[BSE on r²SCAN] monoclinic OF6C (space group P21): linear dichroism of the O K edge = 13.46 Mb, depth of the O K edge's first peak under the conduction band by the Bethe-Salpeter equation = 10 eV
[BSE on r²SCAN] orthorhombic OF7P (space group Amm2): linear dichroism of the O K edge = 24.08 Mb, depth of the O K edge's first peak under the conduction band by the Bethe-Salpeter equation = 9.5 eV